a bilayer of α-In2Se3-type Ga2S3 (fourfold side down) on α-In2Se3-type Ga2S3 (fourfold side up) in AcBbA BaAcB stacking, sites lettered from the bottom, anions in capitals
functional: rev-vdW-DF2 with spin-orbit coupling
remark: not checked against measurements
valence band maximum at 0.31 of the way from Γ to M relative to the upper vacuum level: -6.957 eV
layer-projected weight of the valence band maximum (VBM) on layer 1 from the bottom: 50 %
layer-projected weight of the valence band maximum (VBM) on layer 2 from the bottom: 50 %
CBM energy at the Γ point referenced to the top-surface vacuum level: -5.448 eV
contribution of layer 1 from the bottom to the conduction band minimum: 50 %
contribution of layer 2 from the bottom to the conduction band minimum: 50 %

the reaction Ta(NH)I4* → Ta(HI)NI3* on N-terminated ε-TaN(10-11)
functional: harmonic transition-state theory on RPBE//rev-vdW-DF2
remark: probably too high; only an estimate, as no saddle converged
lg(k_fwd/s⁻¹) at 200 °C: -5.8
lg(k_fwd/s⁻¹) at 300 °C: -2.3
lg(k_fwd/s⁻¹) at 400 °C: 0.2

amorphous mixed oxide of indium, gallium and zinc in the atomic proportions 1:2:1, O atom (bonded to 2 In and 1 Zn; 3.15 Å from the defect) at an O vacancy (charge +2; the missing O was bonded to 3 Ga; nearest metals Ga at 2.5 Å, Ga at 2.6 Å, Ga at 2.8 Å, Zn at 3.5 Å and Ga at 3.6 Å)
functional: DFT (r2SCAN)
remark: not checked against measurements; a learned potential made the glass; includes a lasting rearrangement of the glass; without the cell's charged background, about 0.2 eV higher per unit of positive charge; with the core hole its sign may differ
initial-state O 1s core-level shift (CLS) from the mean O binding energy in the defect-free film: -0.70 eV
change in the atom's initial-state O 1s binding energy on introducing the defect: -0.01 eV

an adlayer of SiF on Co/Si-terminated CoSi2(110), 1.21 nm² cell
functional: rev-vdW-DF2
surface work function at 0.8 adsorbates/nm²: 5.21 eV
average Bader charge per adsorbate at a coverage of 0.8 nm⁻²: 0.07 e
surface work function at 2.5 adsorbates/nm²: 5.59 eV
average Bader charge per adsorbate at a coverage of 2.5 nm⁻²: 0.09 e
surface work function at 4.9 adsorbates/nm²: 6.02 eV
average Bader charge per adsorbate at a coverage of 4.9 nm⁻²: 0.09 e

β-Si3N4, Fe interstitial (Fe_i), charge -2, spin 1, about Cs symmetry, nucleus: N with 3 Si at 1.75 to 1.79 Å, 2.45 Å from the atom with the most spin
functional: PBEsol on HSE06 geometries
isotropic hyperfine parameter A_iso of ¹⁴N: 1.65 MHz
b(¹⁴N) in A∥ = a + 2b: 0.53 MHz
¹⁴N quadrupole coupling constant e²qQ/h: -1.49 MHz
site spin magnetisation (Voronoi-cell integration): 0.006 electrons

gaseous SnMeCl, name: chloro(methyl)tin
functional: ωB97M-V//ωB97X-D3(BJ)
remark: not checked against measurements
IP_vert: 8.82 eV
ionization energy (adiabatic): 8.55 eV
vertical first electron affinity: 1.01 eV
adiabatic electron affinity (EA_a): 1.17 eV
VDE (anion): 1.26 eV

[Mn(NH3)2(OH)(H2O)2]⁺(aq), trigonal bipyramidal, sextet
functional: B3LYP-D4/C-PCM with no outer waters
O-H bond distance (most positive H): 0.971 Å
ZPVE: 351.9 kJ/mol
coordination number of Mn: 5

zinc-blende GaAs (space group F-43m), interstitial H, charge -1, C3v symmetry, local vibrational mode: the highest of 2, mainly a stretch of Ga-H
functional: DFT (r2SCAN)
kinetic energy distribution (KED) fraction for the H atom in the defect: 0.99
vibration angle of the defect's H atom from a ⟨111⟩ direction: 0 °

gas-phase ion-pair dissociation e⁻ + SiF3O → SiOF2⁺ + F⁻ + e⁻
functional: PBE0-D3(BJ)//ωB97X-D3(BJ)
remark: not checked against measurements
thermochemical onset at 0 K: 12.46 eV

Ni (space group Fm-3m), Mg on Ni's site
functional: RPBE
remark: this method missed its lab check
hydrostatic strain-induced shift in formation energy at ΔV/V = -1.5%: 82 meV
hydrostatic strain-induced shift in formation energy at ΔV/V = +1.5%: -82 meV
formation energy relative to the unstrained crystal at -2% biaxial strain in the (111) plane: 160 meV
formation energy relative to the unstrained crystal at +2% biaxial strain in the (111) plane: -152 meV
ΔE_f at -1% strain under uniaxial stress along [100]: 15 meV
ΔE_f at +1% strain under uniaxial stress along [100]: -16 meV

bond-breaking step that turns adsorbed C2H5 into adsorbed C2H4 plus hydrogen adatom on Si/Ti-terminated Ti5Si3(0001)
functional: rev-vdW-DF2
remark: this method missed its lab check; the program warned about an electronic state; the barrier may be too low, as DFT didn't follow the whole path
intrinsic activation energy of the surface step, from the adsorbed reactant: 0.85 eV

an intermediate of the gas-phase ligand exchange TaF5 + AlCl3 → TaClF4 + AlCl2F, singlet, with both the old and the new bonds
functional: ωB97M-V//ωB97X-D3(BJ)
remark: not checked against measurements
enthalpy relative to the separated reactants at 298 K: -127.8 kJ/mol

the reaction MoO2I* → MoO2* + I* on Si-terminated hexagonal MoSi2(10-11)
functional: harmonic transition-state theory on optB88-vdW//rev-vdW-DF2
remark: the same calculation in rev-vdW-DF2 missed its lab check on barriers; the surface itself rearranges; the barrier may be too low, as DFT didn't follow the whole path
log10 of the reverse rate constant in s⁻¹ at 300 °C, per site at unit coverages: 4.4

Chevrel-phase YMo6S8, structure optimized with r2SCAN
functional: HSE06 + Boltzmann transport with a constant relaxation time
remark: the same calculation in r2SCAN missed its lab check on Hall coefficients for a constant mean free path; so anisotropic that a polycrystal's value can lie far from the mean
weak-field ordinary Hall coefficient at 295 K with the magnetic field along the a axis: 14.4 ×10⁻¹⁰ m³/C
ordinary Hall coefficient R_0 in the low-field limit (T = 295 K, H ∥ c, negative for electrons): 53.2 ×10⁻¹⁰ m³/C
orientationally averaged weak-field ordinary Hall coefficient at 295 K: 27.4 ×10⁻¹⁰ m³/C

Sn in place of one Al atom in the top plane of the Al-terminated γ-TiAl(110) surface, indices of the four-atom cell
functional: BEEF-vdW on rescaled rev-vdW-DF2 geometries
remark: the same calculation in rev-vdW-DF2 missed its lab check on pure metals
energy to substitute tin for aluminum, with solid α-tin and solid aluminum as reservoirs: -0.44 eV
segregation energy ΔE_seg referenced to a like site 5.5 Å beneath the surface (negative values favour this site): -0.89 eV

transition state of the gas-phase ligand exchange Pt(MeCp)(CH3)3 + AlH3 → PtH(MeCp)(CH3)2 + AlH2(CH3), spin multiplicity 1, reaction step 2/2
functional: ωB97X-D3(BJ)
absolute frequency of the imaginary mode: 126 cm^-1
Pt–Al distance for the extra bond between the two reactants: 2.65 Å
Pt-Al Mayer bond order (extra bond between the reactants): 0.32
net Hirshfeld charge on the first reactant moiety: 0.14 e